Computed values

a slab model of the orthorhombic Pca21 Hf₀.₅Zr₀.₅O₂ (111) surface (free-standing, 3 cation layers) (polarization along c, alternating Hf and Zr planes, 4 O per 45 Å² cell on each surface replaced by 2 F each) was studied in one-shot HSE06 on r2SCAN+rVV10 orbitals and geometries (remark: not checked against measurements), where its parent bulk phase energy with the monoclinic (P21/c) bulk set to zero equals 66.1 meV per cation.
Within LDA on r2SCAN+rVV10 geometries, a free-standing (100) film of 4 cation layers cut from antipolar orthorhombic (Pbca) HfO2 (indexed on a 10.0 × 5.2 × 5.0 Å cell, bare) (remark: not checked against measurements) is found to have a parent bulk phase energy with the monoclinic (P21/c) bulk set to zero of 28.9 meV per cation.
Within PBEsol on r2SCAN+rVV10 geometries, a free-standing (111) slab of nonpolar orthorhombic (Pbcn) ZrO₂ with 5 cation layers (top and bottom surfaces each with 1 HF added per 48 Å², Miller indices of the 5.0 × 5.6 × 5.2 Å cell) (remark: not checked against measurements) is found to have a parent bulk phase energy with the monoclinic (P21/c) bulk set to zero of 159.5 meV per cation.